Computed values

PET-MAD-S 1.6 (machine-learned potential) run on AlZr2Ti (space group P4/mmm) (remark: without LO-TO splitting) finished: maximum zone-center phonon frequency (no LO-TO splitting) = 272 cm^-1
hybrid DFT (HSE06) run on RbBa2O6At (space group R-3) finished: E_form = -1.68 eV/atom